Zr2TaMoC4 (No. 160) by HSE06 (remark: doubtful: it includes the strain energy of another functional's geometry) → ΔH_f -0.66 eV atom⁻¹
Cu8Al (No. 139) by PBEsol → ΔH_f -0.09 eV atom⁻¹
Fe2SN3 (No. 6) by MS1 (remark: doubtful: it includes the strain energy of another functional's geometry) → ΔH_f 0.16 eV atom⁻¹
PbO2 (Pnma) by r2SCAN → ΔH_f -0.93 eV atom⁻¹ [observed: PbO2 (rutile, P42/mnm): formation enthalpy = -277 kJ/mol (298 K)]
GaAlTe3 (No. 9) by HSE06 → ΔH_f -0.49 eV atom⁻¹
BaIr4Ge6 (I-42m) by r2SCAN → ΔH_f -0.41 eV atom⁻¹
SrCaSi4 (I-4m2) by optB86b-vdW (remark: doubtful: it includes the strain energy of another functional's geometry) → ΔH_f -0.41 eV atom⁻¹
MnIr2Al4 (No. 166) by MACE-MPA-0 (machine-learned potential) → ΔH_f -0.73 eV atom⁻¹
ScZrPtPd (No. 216) by HSE06 (remark: doubtful: it includes the strain energy of another functional's geometry) → ΔH_f -1.06 eV atom⁻¹
CoTeBr (No. 59) by rVV10 → ΔH_f -0.35 eV atom⁻¹
MgAg2SnTe3Se (No. 8) by LDA (remark: doubtful: it includes the strain energy of another functional's geometry) → ΔH_f -0.23 eV atom⁻¹
TiMnSb (P4/nmm) by MS-PBEl (remark: doubtful: it includes the strain energy of another functional's geometry) → ΔH_f -0.30 eV atom⁻¹
HfTiBr6 (P-31m) by rVV10 (remark: doubtful) → ΔH_f -1.57 eV atom⁻¹
CaNi2Ga2 (No. 139) by r2SCAN → ΔH_f -0.39 eV atom⁻¹
Sc2RuIn (No. 123) by PBEsol → ΔH_f -0.59 eV atom⁻¹
Ta10BiSb (No. 12) by HSE06 (remark: doubtful: it includes the strain energy of another functional's geometry) → ΔH_f -0.03 eV atom⁻¹
U4Ir4TlIn (P4/m) by r2SCAN (remark: doubtful) → ΔH_f -0.56 eV atom⁻¹
MnFe2Pt8 (No. 12) by r²SCAN+rVV10 (remark: doubtful: it includes the strain energy of another functional's geometry) → ΔH_f -0.33 eV atom⁻¹
NbVIr6 (P-6m2) by r²SCAN+SOC → ΔH_f -0.59 eV atom⁻¹
SrIrSi (No. 198) by SOGGA (remark: doubtful: it includes the strain energy of another functional's geometry) → ΔH_f -0.62 eV atom⁻¹
RaCaScSbO6 (No. 216) by PBEsol → ΔH_f -2.69 eV atom⁻¹
SrMg6Al2 (No. 123) by WC → ΔH_f -0.07 eV atom⁻¹
Ag5Te2Se (No. 15) by PBEsol → ΔH_f 0.03 eV atom⁻¹
Pd2SnP (Pnma) by optB86b-vdW (remark: doubtful: it includes the strain energy of another functional's geometry) → ΔH_f -0.45 eV atom⁻¹
Ti3TaGa2C2 (No. 156) by r²SCAN+SOC (remark: doubtful: it includes the strain energy of another functional's geometry) → ΔH_f -0.84 eV atom⁻¹
InAu3Sn (No. 59) by SevenNet-l3i5 (machine-learned potential) → ΔH_f -0.17 eV atom⁻¹
CsRbPdH4 (P-4n2) by SevenNet-l3i5 (machine-learned potential) → ΔH_f -0.27 eV atom⁻¹
In5Ga2As7 (No. 160) by PET-OMat-S (machine-learned potential) → ΔH_f -0.24 eV atom⁻¹
Ta2W (I4/mmm) by r2SCAN → ΔH_f -0.08 eV atom⁻¹
CaY2O4 (No. 227) by OFR2 → ΔH_f -3.46 eV atom⁻¹
Co2Pt2Cu3 (No. 12) by HSE06 (remark: doubtful: it includes the strain energy of another functional's geometry) → ΔH_f -0.18 eV atom⁻¹
AgNb3O8 (No. 8) by r2SCAN → ΔH_f -2.49 eV atom⁻¹